Simulation summary

* Ag5SnSe5 in C2/m: r2SCAN product of resistivity and electron mean free path along the least favourable axis 48.0 ×10⁻¹⁶ Ω m²
* Al4 La2 Pt3 Sn1 in P-4m2: r2SCAN product of resistivity and electron mean free path along the least favourable axis 48.4 ×10⁻¹⁶ Ω m²
* Ba1 Sb3 Zn3 in R-3: r²SCAN+rVV10 product of resistivity and electron mean free path along the least favourable axis 136 ×10⁻¹⁶ Ω m²
* Mg2WRh5B2 in P4/mbm: r2SCAN product of resistivity and electron mean free path along the least favourable axis 27.8 ×10⁻¹⁶ Ω m²
* ZrTi4Cu in P4/mmm: r2SCAN product of resistivity and electron mean free path along the least favourable axis 17.2 ×10⁻¹⁶ Ω m²
* Al3 Fe4 in I4/mmm: r2SCAN product of resistivity and electron mean free path along the least favourable axis 36.5 ×10⁻¹⁶ Ω m²
* LaMgCo2Ge2 in P4mm: r2SCAN product of resistivity and electron mean free path along the least favourable axis 40.1 ×10⁻¹⁶ Ω m², spin polarization of the current 32 %
* Hf2 Nb1 Ni1 in P4/mmm: r2SCAN product of resistivity and electron mean free path along the least favourable axis 19.1 ×10⁻¹⁶ Ω m²
* Cr2 Ir5 Rh1 in Amm2: r2SCAN product of resistivity and electron mean free path along the least favourable axis 8.24 ×10⁻¹⁶ Ω m², spin polarization of the current 37 %
* Cu1 Fe1 Ta4 in P4/mcc: r2SCAN product of resistivity and electron mean free path along the least favourable axis 25.8 ×10⁻¹⁶ Ω m²
* Pd1 Pt6 Zn5 in Immm: r2SCAN product of resistivity and electron mean free path along the least favourable axis 14.9 ×10⁻¹⁶ Ω m²
* Mg2Ag3Ga in Cmmm: r2SCAN product of resistivity and electron mean free path along the least favourable axis 15.1 ×10⁻¹⁶ Ω m²
* Ba3 Rh4 Si16 in I4/mmm: r2SCAN product of resistivity and electron mean free path along the least favourable axis 33.7 ×10⁻¹⁶ Ω m²
* PdTi3S6 in P-31c: r2SCAN product of resistivity and electron mean free path along the least favourable axis 53.7 ×10⁻¹⁶ Ω m²
* Al2 Ca1 Y2 in P4/mbm: r2SCAN product of resistivity and electron mean free path along the least favourable axis 44.4 ×10⁻¹⁶ Ω m², spin polarization of the current -10 %
* Sc8IrAg2 in C2/m: r2SCAN product of resistivity and electron mean free path along the least favourable axis 62.9 ×10⁻¹⁶ Ω m², spin polarization of the current 44 %